DFT results

We ran optB88-vdW//rev-vdW-DF2 on the reaction HCHO* → HCO* + H* on Mo(110) (remark: not checked against measurements) and found that its reaction energy E_rxn, non-interacting separate adsorbates is -0.44 eV.

We ran rev-vdW-DF2//r²SCAN+rVV10 on the reaction [C5H14NSi]* + HfCp(OMe)3 → OMe* + [C5H14NSi]Hf(C5H5)(OMe)2* (HfCp(OMe)3 = (cyclopentadienyl)trimethoxohafnium) at a full inhibitor layer of (dimethylamino)trimethylsilane (bound by SiMe3(NMe2) → SiC5H14N* + ½ H2; 1.9 per nm²) on bare Ru(0001) surface (1.57 nm² cell) (remark: not checked against measurements) and found that its reaction energy from the separated reactants to the adsorbed products is 0.86 eV.